First-principles data

Calculations on CoMo (Pm-3m) with PBEsol (remark: not the ground state; doubtful) yield a Fermi velocity averaged over the Fermi surface of 3.002 10⁵ m/s.
Calculations on Mg2La intermetallic (Fd-3m, No. 227) (fixed Mg2Y cell) with PBEsol (remark: without LO-TO splitting) yield a highest optical phonon frequency at Γ of 337 1/cm.
With mTASK, we obtain for Ge3Sn (R-3m) an electronic density of states near the Fermi level (within about 0.2 eV) of 0.021 states/eV per atom.
Calculations on beryllium copper tin selenide (BeCu2SnSe4) (I-4, No. 82) with r²SCAN yield a calculated bandgap of 0.48 eV.
With PET-OMat-S (machine-learned potential), we obtain for Sr2Ru2NiIrAs4 (C222, No. 21) (ε_biax = -2.4% in the (010) plane) a V/N of 19.7 Å³ per atom.
Calculations on magnesium zirconium antimonide (MgZrSb) (P4/nmm, No. 129) with HSE06 yield a V/N of 23.1 Å³ per atom.
With HSE06, we obtain for YInGa2N4 (I-4) (-3.6% biaxial strain in the (001) plane, other dimensions held) a calculated bandgap of 2.87 eV.
With HSE06, we obtain for Cd3SnS3Te (R3m, No. 160) (fixed Cd3ZnS3Te cell) a calculated bandgap of 1.51 eV.
Calculations on Heusler Co2FeSi (ε_biax = +1.5% in the (001) plane) with r²SCAN yield a V/N of 11.2 Å³ per atom.
Calculations on AlB4N5 (Imm2) (+1% biaxial strain in the (001) plane) with r²SCAN yield a length of lattice vector a of 2.684 angstrom, a cell parameter along the b axis of 13.53 angstrom, a lattice parameter c of 3.747 angstrom, a crystallographic density D_x of 3.423 g cm⁻³, a mean distance to the closest neighbouring atom of 1.599 angstrom and a smallest first-neighbour distance of boron of 1.548 angstrom.
Calculations on rubidium lithium cadmium telluride (RbLiCdTe2) (I-4m2, No. 119) with revM11 yield a calculated minimum vertical band gap of 6.209 eV.
With PET-OMAD-S (machine-learned potential), we obtain for potassium barium mercury arsenide (KBaHgAs) (F-43m, No. 216) an incompressibility of 28 GPa.